Calculated properties

- MgZnSnSe4 (I-4): r²SCAN (remark: signs depend on the cell's orientation) second-harmonic coefficient (d14) 39.5 pm/V, second-harmonic coefficient (d31) -7.00 pm/V
- TiRuTe (F-43m): r²SCAN elastic constant (C11) 241 GPa, elastic constant (C12) 118 GPa, elastic constant (C44) 58.0 GPa